Computed values

crystal & symmetry & theory & remark & result \\
\hline
Ba$_{2}$Nb$_{2}$O$_{7}$ & Cmc2$_{1}$ & HSE06 & - & calculated direct gap E$_{g}$^dir 4.18 eV \\
AgHgI2 & P-1 & HSE06+D3 & - & calculated direct gap E$_{g}$^dir 2.76 eV; calculated band gap with SOC 2.33 eV; mass density 7.23 g cm⁻³; energy above the convex hull of competing phases 19 meV per atom \\
ordered Rb$_{0.5}$Li$_{0.5}$O & Pnma & HSE06 & - & calculated direct gap E$_{g}$^dir 4.42 eV; calculated band gap with SOC 4.42 eV \\
Zn$_{2}$AlPN$_{4}$ & Pmn2$_{1}$ & HSE06 & - & calculated direct gap E$_{g}$^dir 4.21 eV; mass density 4.88 g cm⁻³; energy above the convex hull of competing phases -8 meV per atom \\
Ag$_{2}$TiTeO$_{6}$ & R3 & HSE06 & - & calculated direct gap E$_{g}$^dir 2.48 eV \\
Si$_{5}$Se & Cmcm & HSE06 & - & calculated direct gap E$_{g}$^dir 0.60 eV; calculated band gap with SOC 0.59 eV \\
LiHg$_{10}$Zn$_{6}$RuO$_{18}$ & P1 & HSE06 & - & calculated direct gap E$_{g}$^dir 2.17 eV \\
RbSc$_{3}$Hf$_{2}$N$_{6}$ & P$\bar{3}$m1 & r²SCAN & - & calculated direct gap E$_{g}$^dir 1.93 eV \\
K$_{5}$Cu$_{3}$Hf$_{4}$O$_{12}$ & P$\bar{6}$2m & HSEsol & - & calculated direct gap E$_{g}$^dir 3.71 eV; calculated band gap with SOC 3.59 eV; mass density 6.20 g cm⁻³; energy above the convex hull of competing phases 18 meV per atom \\
Ca$_{2}$ZnTiO$_{5}$ & Pnma & HSE06 & - & calculated direct gap E$_{g}$^dir 3.44 eV \\
KNaSbAsF$_{10}$ & P1 & HSE06 & - & calculated direct gap E$_{g}$^dir 4.79 eV; calculated band gap with SOC 4.74 eV \\
Ac$_{2}$S$_{3}$ & Pnma & HSE06 & - & calculated direct gap E$_{g}$^dir 1.98 eV; calculated band gap with SOC 1.94 eV \\
Ga3RhO6 & P21/c & HSE06 & - & calculated direct gap E$_{g}$^dir 3.37 eV \\
Hg$_{2}$(BF$_{4}$)F$_{3}$ & R$\bar{3}$ & HSE06+D3 & - & calculated direct gap E$_{g}$^dir 3.66 eV; calculated band gap with SOC 3.56 eV; mass density 5.42 g cm⁻³; energy above the convex hull of competing phases 39 meV per atom \\
Li$_{2}$O & P4$_{2}$/mnm & HSE06 & - & calculated direct gap E$_{g}$^dir 5.21 eV \\
Dy$_{2}$Si$_{9}$B$_{36}$C & Cm & HSE06 & 4f levels left out & calculated direct gap E$_{g}$^dir 2.08 eV \\